{"formula": "one Rh atom on defect-free freestanding single-layer 1T-HfSe₂", "case": "at the saddle point for penetration through the sheet", "xc": "r²SCAN+rVV10", "ΔE_def(sheet) [eV]": 2.27}
{"formula": "single Pt atom on free-standing ML 1H-MoSe₂ with a pair of nearest-neighbour vacant Se columns", "case": "at the saddle point for penetration through the sheet", "xc": "r²SCAN+rVV10", "ΔE_def(sheet) [eV]": 0.54}
{"formula": "single Ir atom on freestanding pristine hexagonal bilayer SiO₂", "case": "at the saddle point for penetration through the sheet", "xc": "r²SCAN+rVV10", "remark": "the top is a crossing of two electronic states", "ΔE_def(sheet) [eV]": 0.17}
{"formula": "one W atom on defect-free freestanding single-layer 1T-TiS₂", "case": "at the saddle point for penetration through the sheet", "xc": "r²SCAN+rVV10", "ΔE_def(sheet) [eV]": 5.19}